DFT results

HSE06 ΔSCF predicts that a Ga atom (bonded to 3 N at 1.96 to 2.01 Å; 1.9 Å from the defect's centre; 1.6 Å into the Al0.25Ga0.75N from the interface at the Ga face (0001) of GaN) at an N vacancy (charge 0; spin moment 1 μB; 1.0 Å into the Al0.25Ga0.75N from the interface at the Ga face (0001) of GaN) in a stack of pseudomorphic Al0.25Ga0.75N on GaN(0001) (remark: atoms' shifts narrowly missed their lab check; one small model of the interface; the alloy is an ordered stand-in; the mean of any spin-split line) has a XPS binding-energy shift of Ga 2p from the same atom's defect-free value of -0.23 eV.
HSE06 hybrid DFT predicts that Ga on Al's site next to Ga on Al's site in alpha-Al2O3 [R-3c] (charge +1, spin 1/2, about C1 symmetry, nucleus: Al with 6 O at 1.82 to 1.99 Å, 1.86 Å from the atom with the most spin) (remark: the isotropic part lacks core polarization) has a smallest-magnitude principal value of the ²⁷Al hyperfine tensor of -24.1 MHz, a principal ²⁷Al hyperfine coupling of second-largest magnitude of -26.6 MHz and a largest-magnitude principal component of A(²⁷Al) of -27.0 MHz.